Computed values

crystal  system  functional  remark  result
amorphous SiO2 with 4.1 F per nm²  etch step (*O)2SiF2 + Cl(g) → (*O)SiClF2 + *O• (Cl• breaking the Si-O back bond, from the Si side; once the site has reacted with 1 HF), at a site where one Si atom starts bonded to F at 1.56, F at 1.57, O at 1.60, O at 1.60 Å, 1.45 nm² cell  ωB97M-V//r²SCAN+rVV10 with a CCSD(T) cluster correction  not checked against measurements; one patch of a glass that a learned potential made; one site of one small amorphous model; the surface is metastable, as it has a lower form; without the halogen atom's spin-orbit coupling  adsorption energy before reaction (negative if bound) -0.30 eV
bare germanium (001) wafer surface, 2×1 reconstructed  reaction H2Se(g) → SeH* + H* (dissociative adsorption) at the two atoms of one dimer (bare Ge and bare Ge), surface cell area 2.56 nm²  RPBE//r²SCAN+rVV10  not checked against measurements  adsorption energy before reaction (negative if bound) -0.32 eV; reaction energy (from the separated reactants to the product) -1.20 eV
pristine α-Al2O3(0001)  etch step *AlBr + *O + HBr(g) → *AlBr-Br + *O-H (HBr splitting its H-Br bond; once the site has reacted with 1 HBr), 1.37 nm² supercell  r²SCAN+rVV10  not checked against measurements  adsorption energy before reaction (negative if bound) -1.00 eV
β-Si3N4(0001) with 6.0 F and 6.0 NH per nm²  etch step (*N)2SiF2 + CHF3(g) → (*N)SiF3 + *N(CHF2) (CHF3 breaking the Si-N back bond; once the site has reacted with 1 HF; the site also has a dative bond to *NH2), 1.50 nm² cell  RPBE//r²SCAN+rVV10  not checked against measurements  adsorption energy before reaction (negative if bound) 0.12 eV; reaction energy (from the separated reactants to the product) 1.63 eV